Calculated properties

PBEsol ΔSCF on r2SCAN+rVV10 geometries gives a surface Mo atom (bonded to 10 Mo, and to N of the adsorbate; 0.1 Å above the adsorbate-free surface's top heavy atom; one of 2 alike) beside intact adsorbed N2H4 on adsorbate-free Mo(110) (areal coverage of 0.89 per square nanometer) a core-level Mo 3d5/2 binding energy (from the Fermi level, calibrated to one measured line) of 227.77 eV and a core-level Mo 3d5/2 binding-energy shift (relative to the substrate's own line) of -0.13 eV.